DFT results

ZnO, complex formed by silver substituting for zinc and a hydrogen interstitial (Ag_Zn–H_i), charge +1, spin 1/2, about Cs symmetry, nucleus: O with 4 Zn at 1.96 to 2.04 Å, 3.09 Å from the atom with the most spin
functional: r²SCAN on HSE06 geometries
remark: sensitive to the k-mesh; in a test radical the isotropic part was over 25% off the all-electron value
¹⁷O isotropic hyperfine coupling constant: -10.8 MHz
A_dip(¹⁷O) (A∥ = A_iso + 2A_dip): -2.16 MHz